MACE-MPA-0 (machine-learned potential) predicts that IrMn7 in Fm-3m, No. 225 (+1% uniaxial strain along [001]) has a volume of 11.8 Å³/atom.

MACE-MPA-0+D3(BJ) (machine-learned potential) predicts that BaGa2HfO6 in R-3 has a volume of 15.3 Å³/atom.